Compound & Space group & System & Functional & Remark & net magnetization [Bohr magnetons per atom] & measured \\
\hline
Y₂MnRh₂ & Immm & - & DFT-PBEsol & - & 0.74 & - \\
TaFe₂Pt & P4/mmm & - & r²SCAN+SOC & - & 0.73 & - \\
MnCoGe & P63/mmc & - & PBEsol+SOC & - & 0.95 & saturation moment per atom 0.92 μB (Ni2In type) \\
TiCoNiAl2 & Pm & 1 + 1 superlattice & DFT-r2SCAN & - & 0.23 & - \\
dysprosium vanadate (DyVO₄) & I4₁/amd & - & DFT-HSE06 & - & 0.83 & - \\
TiWSi₂O₈ & Imm2 & superlattice with 1/1 periodicity & DFT-HSE06 & - & 0.00 & - \\
Mg₂LaSmCu₄ & P-3m1 & superlattice with 2/2 periodicity & DFT-HSE06 & - & 0.79 & - \\
Cr6CuPt & P-4m2 & 2 + 2 superlattice & DFT-PBEsol & - & 0.06 & - \\
TiCo₃ & I4/mmm & - & DFT-r2SCAN & doubtful & 0.78 & - \\
CrFeCoRu & I-4m2 & superlattice with 3/3 periodicity & DFT-PBEsol & doubtful & 0.01 & - \\
IrCo3 & Imm2 & - & TM & - & 1.35 & - \\
Fe₄InGa & P-3m1 & superlattice with 2/2 periodicity & TASK & - & 1.72 & - \\